DFT results

formula & symmetry & expt. & theory & remark & result \\
\hline
FeLi$_{4}$SbO$_{6}$ & C2 & - & the RPA on the spins' coupling (on r2SCAN+U's orbitals) & too small to rank the orders & E$_{AFM}$ − E$_{FM}$ (RPA) -2 meV per magnetic atom \\
Mn$_{2}$BiSrO$_{6}$ & I4mm & - & DFT-r2SCAN & - & mean atomic volume 11.6 Å^3/atom \\
FeMnSiO$_{4}$ & Pnma & density 4.249 g/cm³ (olivine, 298 K, X-ray diffraction) & r2SCAN+U & - & ρ 4.23 g/cm3; energy above the lowest-energy combination of other phases -5 meV per atom \\
Pt$_{2}$YSi$_{2}$ & P4/nmm & - & the RPA on the bulk modulus (on r2SCAN's orbitals) & - & random phase approximation (RPA) bulk modulus B 168 GPa \\
Rh$_{4}$RuHf$_{3}$ & Pbam & - & DFT-PBEsol & - & shear modulus 77 GPa; elastic modulus 206 GPa \\
V$_{3}$Na$_{3}$O$_{8}$ & P$\bar{3}$m1 & - & DFT-r2SCAN & the magnetic order is undecided & maximum atomic magnetic moment μ$_{max}$ 1.34 μB; μ$_{0M}$ 0.00 T \\
MnZn$_{3}$S$_{4}$ & I$\bar{4}$2m & - & DFT-HSE06 & - & theoretical smallest valence-to-conduction band separation at the same k-point 3.32 eV \\
Fe8Pt & I4/mmm & - & DFT-r2SCAN & - & total magnetic moment per atom 2.49 μB per atom \\
Mg$_{2}$BaSb$_{2}$ & P$\bar{3}$m1 & - & an optimally tuned hybrid (PBE-based) & - & optimally tuned short-range exact-exchange fraction 31.4 %; mean-square spread of the Wannier orbital chosen for optimal tuning 4.25 Å² \\
ThNd & R$\bar{3}$m & - & DFT-r2SCAN & - & shear modulus 25 GPa; elastic modulus 64 GPa \\
KNa2ScI6 & #146 & - & DFT-HSE06 & - & theoretical smallest valence-to-conduction band separation at the same k-point 3.67 eV \\
BeNa$_{3}$H$_{5}$ & I4/mcm & - & derived from diffusion Monte Carlo on cohesion (with LDA's fixed nodes) and from the RPA on formation and cohesion (on r2SCAN's orbitals) & - & cohesive energy missed by the RPA 0.06 eV per atom \\